RPBE ΔSCF on r2SCAN+rVV10 geometries predicts that an F atom (bonded to Ti of the surface; one of 2 alike) of reacted NF3 (split into N (on Si and Ti), F (on Si) and 2 × F (on Ti)) on clean (001) face of TiSi2 in the C54 structure (areal coverage of 0.64 per square nanometer) (remark: not checked against measurements; the thin slab distorts; the surface is metastable, as it has a lower form; other products may be lower) has a core-level F 1s binding-energy shift (relative to F bonded to N in gaseous NF3, after adding the adsorbate-free surface's work function) of -7.29 eV.
r2SCAN ΔSCF on r2SCAN+rVV10 geometries gives an F atom (bonded to Hf; one of 4 alike) of intact adsorbed HfF4 on α-cristobalite SiO2(101) with 4.9 single silanols per nm² (coverage 0.61 per nm²) (remark: not checked against measurements) a core-level F 1s binding-energy shift (relative to F bonded to Hf in gaseous HfF4) of -1.65 eV, an initial-state part of the F 1s shift (relative to F bonded to Hf in gaseous HfF4) of -0.89 eV and a final-state (screening) part of the F 1s shift (relative to F bonded to Hf in gaseous HfF4) of -0.76 eV.
HSE06 ΔSCF on r2SCAN+rVV10 geometries gives an F atom (bonded to 2 Hf of the surface) of reacted XeF2 (split into Xe (with no bond to the surface) and 2 × F (on Hf)) on amorphous HfO2 with 6.7 OH groups/nm² (areal coverage of 0.84 per square nanometer) (remark: not checked against measurements; one small patch, and a learned potential made the glass; other products may be lower) a core-level F 1s binding-energy shift (relative to F bonded to Xe in gaseous XeF2) of -2.33 eV.
PBEsol ΔSCF on r2SCAN+rVV10 geometries gives an F atom (in F4Hf; bonded to Hf, and to Si of the surface) of reacted HfF4 (turned into ClF4Hf (with Cl from the slab, on Si)) on Si(100)-(2×1), with one Cl on each dimer atom (coverage 0.85 per nm²) (remark: not checked against measurements; other products may be lower) a core-level F 1s binding-energy shift (relative to F bonded to Hf in gaseous HfF4) of -0.82 eV.
r2SCAN ΔSCF on r2SCAN+rVV10 geometries predicts that an F atom (bonded to Mo, and to Ga of the surface) of intact adsorbed MoF6 on bare amorphous InGaZnO4 (coverage 0.86 per nm²) (remark: not checked against measurements; one small patch, and a learned potential made the glass; partly dissociated, with a bond stretched by over 18%; a bond of the surface opens) has a core-level F 1s binding-energy shift (relative to F bonded to Mo in gaseous MoF6) of -1.81 eV, an initial-state part of the F 1s shift (relative to F bonded to Mo in gaseous MoF6) of -1.04 eV and a final-state (screening) part of the F 1s shift (relative to F bonded to Mo in gaseous MoF6) of -0.77 eV.
RPBE ΔSCF on r2SCAN+rVV10 geometries gives an F atom (in F4S, which has no bond to the surface; bonded to S; accepting an H bond from O; one of 2 alike) of reacted SF6 (split into F4S (with no bond to the surface) and 2 × F (on Ti)) on TiN(111), with a full layer of O in the places of the next N, and H on one O in three (coverage 1.08 per nm²) (remark: not checked against measurements; an idealized termination; other products may be lower; a charge-transfer final state, so the main line may lie higher) a core-level F 1s binding-energy shift (relative to F bonded to S in gaseous SF6, after adding the adsorbate-free surface's work function) of -5.89 eV.
RPBE ΔSCF on r2SCAN+rVV10 geometries gives an F atom (in F5Mo; bonded to Mo) of reacted MoF6 (split into F5Mo (on Co) and F (on Co)) on pristine cobalt (0001) substrate (areal coverage of 1.19 per square nanometer) (remark: not checked against measurements; other products may be lower) a core-level F 1s binding-energy shift (relative to F bonded to Mo in gaseous MoF6, after adding the adsorbate-free surface's work function) of -4.52 eV.
r2SCAN ΔSCF on r2SCAN+rVV10 geometries predicts that an F atom (in C5HF6O2, which has no bond to the surface; bonded to C; one of 6 alike) of reacted hexafluoroacetylacetone (enol) (split into C5HF6O2 (with no bond to the surface) and H (on N)) on amorphous Si3N4 bearing 4.3 NH2 groups and 4.3 NH groups per square nanometer (areal coverage of 0.86 per square nanometer) (remark: not checked against measurements; one small patch, and a learned potential made the glass; the surface is metastable, as it has a lower form; other products may be lower) has a core-level F 1s binding-energy shift (relative to F bonded to C in gaseous Hhfac, 1.35 Å from its heavy neighbour) of -2.30 eV, an initial-state part of the F 1s shift (relative to F bonded to C in gaseous Hhfac, 1.35 Å from its heavy neighbour) of -1.51 eV and a final-state (screening) part of the F 1s shift (relative to F bonded to C in gaseous Hhfac, 1.35 Å from its heavy neighbour) of -0.79 eV.
PBEsol ΔSCF on r2SCAN+rVV10 geometries predicts that an F atom (bonded to 2 W of the surface) of reacted NF3 (split into N (on W) and 3 × F (on W)) on pristine tungsten (110) substrate (areal coverage of 0.88 per square nanometer) (remark: not checked against measurements; other products may be lower) has a core-level F 1s binding-energy shift (relative to F bonded to N in gaseous NF3, after adding the adsorbate-free surface's work function) of -5.43 eV.
PBEsol ΔSCF on r2SCAN+rVV10 geometries gives an F atom (bonded to Ru of the surface; one of 2 alike) of reacted XeF2 (split into Xe (on Ru) and 2 × F (on Ru)) on Ru(0001), with a quarter layer of O in hcp hollows (2×2) (coverage 0.99 per nm²) (remark: not checked against measurements; other products may be lower) a core-level F 1s binding-energy shift (relative to F bonded to Xe in gaseous XeF2, after adding the adsorbate-free surface's work function) of -3.97 eV.
r2SCAN ΔSCF on r2SCAN+rVV10 geometries predicts that an F atom (in a molecule with no bond to the surface; bonded to H; accepting 2 H bonds from O, donating an H bond to O) of intact adsorbed HF on amorphous Al2O3 with 7.2 OH groups/nm² (areal coverage of 0.90 per square nanometer) (remark: not checked against measurements; one small patch, and a learned potential made the glass; the surface is metastable, as it has a lower form; at best metastable, as a reacted form is lower) has a core-level F 1s binding-energy shift (relative to F bonded to H in gaseous HF) of -3.92 eV, an initial-state part of the F 1s shift (relative to F bonded to H in gaseous HF) of -1.48 eV and a final-state (screening) part of the F 1s shift (relative to F bonded to H in gaseous HF) of -2.44 eV.
PBEsol ΔSCF on r2SCAN geometries gives F on O's site next to N on O's site in anatase TiO2 (space group I41/amd) (charge 0, atom: F with 3 Ti at 2.03 to 2.23 Å, 1 O at 2.47 Å and 1 N at 2.53 Å, part of the defect) (remark: such values missed their lab check, which had only other elements) a core-level F 1s binding-energy shift (relative to F on O's site at charge +1) of -0.21 eV.